Simulation summary

r²SCAN gives chalcopyrite AgGaTe2 a theoretical Eg^dir of 0.751 eV. In experiments on it, the band gap is 1.32 eV (chalcopyrite, 300 K).
GGA-PBE predicts that Cu4SnSiO8 (P2/m) (+3% biaxial strain in the (001) plane) has an a of 5.336 Å, a unit cell dimension b of 3.022 Å, a cell length c of 9.705 Å, a mass per unit volume of 5.651 g/cc, a mean distance to the closest neighbouring atom of 1.903 Å and a minimum first-shell coordination distance d_min of Sn of 2.064 Å.